Simulation summary

We ran r²SCAN on a Ga atom (with a share of the trapped electrons; neighbours O at 1.86, 1.87 and 1.89 Å; nearest metal Ga at 2.58 Å; 2.88 Å from the defect) at interstitial H (charge -1; as a hydroxyl; nearest metals Zn at 2.6 Å, Ga at 2.6 Å, Zn at 2.7 Å, Zn at 2.8 Å and Ga at 2.9 Å) in amorphous Ga-Zn oxide (Ga:Zn = 1:1) (remark: such values missed their lab check; a learned potential made the glass; metals trap two of the electrons; the sign means little, as η is near 1) and found that its ⁷¹Ga NMR quadrupolar coupling parameter C_Q is 10.1 MHz and its electric field gradient asymmetry parameter is 0.83. We ran HSE06 on r2SCAN geometries on a Ga atom (bonded to 4 O at 1.85 to 1.89 Å) in Ga$_2$O$_3$ with an amorphous structure (quenched sample no. 6, free of defects) (remark: such values missed their lab check; a learned potential made the glass) and found that its ⁷¹Ga NMR quadrupolar coupling parameter C_Q is 19.0 MHz. We ran r²SCAN on a Ga atom (bonded to 4 O; 3.30 Å from the defect) at an O vacancy (charge +2; the missing O was bonded to 1 In and 2 Ga; nearest metals Ga at 2.1 Å, Ga at 2.3 Å, In at 2.4 Å, Ga at 3.1 Å and Ga at 3.2 Å) in amorphous indium-gallium oxide (1:5 In:Ga) (remark: such values missed their lab check; a learned potential made the glass; includes a lasting rearrangement of the glass; the sign means little, as η is near 1) and found that its ⁷¹Ga NMR quadrupolar coupling parameter C_Q is -18.7 MHz and its electric field gradient asymmetry parameter is 0.91. We ran r²SCAN on a Ga atom (with a share of the trapped electrons; neighbours O at 1.94, 1.97 and 2.06 Å; nearest metal Zn at 2.44 Å; 3.0 Å from the defect) at interstitial H (charge -1; as a hydroxyl; nearest metals Ga at 2.4 Å, Zn at 2.7 Å, Ga at 2.7 Å, Ga at 3.0 Å and Zn at 3.1 Å) in amorphous gallium-zinc oxide (2:1 Ga:Zn) (remark: such values missed their lab check; a learned potential made the glass; metals trap two of the electrons) and found that its ⁷¹Ga NMR quadrupolar coupling parameter C_Q is -23.7 MHz and its electric field gradient asymmetry parameter is 0.82. We ran r²SCAN on a Ga atom (bonded to 4 O at 1.79 to 1.96 Å) in non-crystalline In–Ga–Zn oxide with [In]:[Ga]:[Zn] = 1:4:1 (quenched sample no. 7, free of defects) (remark: such values missed their lab check; a learned potential made the glass) and found that its ⁷¹Ga NMR quadrupolar coupling parameter C_Q is 29.1 MHz and its electric field gradient asymmetry parameter is 0.55. When a Ga atom (bonded to 4 O; 2.95 Å from the defect) at an O vacancy (charge 0; the missing O was bonded to 3 In and 1 Ga; nearest metals In at 1.7 Å, Ga at 2.1 Å, In at 2.3 Å, In at 2.4 Å and Ga at 3.0 Å) in amorphous In-Ga oxide (In:Ga = 1:2) is calculated with r²SCAN (remark: such values missed their lab check; a learned potential made the glass), the ⁷¹Ga NMR quadrupolar coupling parameter C_Q is 25.2 MHz and the electric field gradient asymmetry parameter is 0.81. We ran r²SCAN on a Ga atom (bonded to 4 O at 1.83 to 1.88 Å) in amorphous gallium-zinc oxide (5:1 Ga:Zn) (quenched sample no. 5, free of defects) (remark: such values missed their lab check; a learned potential made the glass) and found that its ⁷¹Ga NMR quadrupolar coupling parameter C_Q is -7.5 MHz and its electric field gradient asymmetry parameter is 0.44. We ran HSE06 on r2SCAN geometries on a Ga atom (bonded to 5 O; 3.62 Å from the defect) at an O vacancy (charge +2; the missing O was bonded to 2 In, 1 Ga and 1 Zn; nearest metals In at 2.0 Å, Zn at 2.0 Å, In at 2.4 Å, Ga at 2.6 Å and Ga at 3.6 Å) in non-crystalline In–Ga–Zn oxide with [In]:[Ga]:[Zn] = 2:3:1 (remark: such values missed their lab check; a learned potential made the glass) and found that its ⁷¹Ga NMR quadrupolar coupling parameter C_Q is -13.1 MHz. We ran LAK on r2SCAN geometries on a Ga atom (bonded to 5 O; 3.78 Å from the defect) at an O vacancy (charge +2; the missing O was bonded to 2 In and 1 Ga; nearest metals Ga at 2.6 Å, In at 2.6 Å, In at 2.8 Å, In at 3.2 Å and In at 3.4 Å) in amorphous indium-gallium oxide (2:1 In:Ga) (remark: such values missed their lab check; a learned potential made the glass; includes a lasting rearrangement of the glass) and found that its ⁷¹Ga NMR quadrupolar coupling parameter C_Q is 21.0 MHz.